First-principles data

At the r²SCAN+rVV10 level, the etch step (*O)SiF3 + H2O(g) → *OH + SiF3(OH)(g) (H2O breaking the last Si-O back bond; once the site has reacted with 1 HF) on OH-terminated α-quartz SiO₂(0001) (9.7 geminal silanols/nm²) (1.44 nm² surface cell) shows a Bader charge of the reacting Si atom at the transition state of 3.39 e and a Bader charge of the reacting H atom at the transition state of 0.64 e.

At the r²SCAN+rVV10 level, the reaction NH2* + Hacac → acac* + NH3 (Hacac = acetylacetone (enol)) on amorphous Si3N4 with 4.3 NH2 and 4.3 NH per nm² (1.16 nm² cell) (remark: one patch of a glass that a learned potential made; the slab has a lower form) shows a Bader charge of the reacting Si atom at the transition state of 3.20 e, a Bader charge of the reacting N atom at the transition state of -1.41 e, a Bader charge of the reacting O atom at the transition state of -1.30 e and a Bader charge of the reacting H atom at the transition state of 0.54 e.